DFT results

normal spinel Al2NiO4, -0.75% uniaxial deformation along [110] by DFT (PBEsol) => magnetic moment 0.29 Bohr magnetons per atom
monoclinic Al4CoO7 in C2/c by PBE+U => magnetic moment 0.25 Bohr magnetons per atom
α-Co by DFT (PBEsol) => magnetic moment 1.59 Bohr magnetons per atom; vs experiment: saturation moment per atom 1.71 μB (hcp)
hexagonal ReWS4 in P-6m2 by rev-vdW-DF2 => magnetic moment 0.06 Bohr magnetons per atom
orthorhombic IrCo3 in Pmm2 by DFT (PBEsol) => magnetic moment 1.18 Bohr magnetons per atom
spinel Co3O4 by WC (remark: doubtful: the run may have ended in a false, metastable or unconverged electronic or spin state) => magnetic moment 0.43 Bohr magnetons per atom
tetragonal Pd2MnBa in P4/mmm, lattice fixed to that of BaMnAu2 by DFT (PBEsol) => magnetic moment 1.15 Bohr magnetons per atom
orthorhombic V3RuO8 in Cmmm by DFT (PBE) (remark: doubtful) => magnetic moment 0.08 Bohr magnetons per atom
orthorhombic FeB in Pnma, +1% uniaxial deformation along [001] by r2SCAN meta-GGA => magnetic moment 0.91 Bohr magnetons per atom; vs experiment: unstrained FeB (FeB type, Pnma): saturation moment per atom 0.56 μB (bulk magnetic measurements)
Ag3CoO3 in P42/mnm by r2SCAN meta-GGA => magnetic moment 0.00 Bohr magnetons per atom
tetragonal Ni3Pd3CoMn in P-4m2, (001)-plane biaxial strain: +1%, cell clamped out of plane by DFT (PBE) => magnetic moment 1.08 Bohr magnetons per atom
CaFe2HfO6 in R32 by DFT (PBE) => magnetic moment 0.59 Bohr magnetons per atom
Cr2I2ClBr3, sheet, -0.5% biaxial strain in its plane by DFT (PBE) => magnetic moment 0.75 Bohr magnetons per atom
monoclinic FePS3 in C2/m, biaxially strained by +2.25% in the (001) plane by DFT-LDA => magnetic moment 0.80 Bohr magnetons per atom
tetragonal VTaS5 in I4mm, lattice fixed to that of TaNbS5 by DFT-LDA => magnetic moment 0.00 Bohr magnetons per atom
orthorhombic Sn2CuCo5 in Pmm2 by rev-vdW-DF2 => magnetic moment 0.59 Bohr magnetons per atom
rhombohedral Sn3PbCo3Mn in R3 by DFT (PBEsol) => magnetic moment 0.33 Bohr magnetons per atom
VReS3Se in P3m1 by PBE+D3(BJ) => magnetic moment 0.16 Bohr magnetons per atom
orthorhombic PdCo3 in Imm2 by r2SCAN meta-GGA => magnetic moment 1.46 Bohr magnetons per atom
trigonal VTiS4 in P-3m1, biaxially strained by -1.6% in the (0001) plane by PBE+D3(BJ) => magnetic moment 0.08 Bohr magnetons per atom
tetragonal MoHfSr3O7 in I4mm by WC => magnetic moment 0.00 Bohr magnetons per atom
YGdCuO4 in Cmcm by r2SCAN meta-GGA => magnetic moment 1.00 Bohr magnetons per atom
rhombohedral Ni3PtCo3 in R3m, -2% uniaxial deformation along [0001] by DFT (PBEsol) => magnetic moment 1.01 Bohr magnetons per atom
tetragonal CoRhFe2 in P4/mmm by DFT (PBE) => magnetic moment 2.14 Bohr magnetons per atom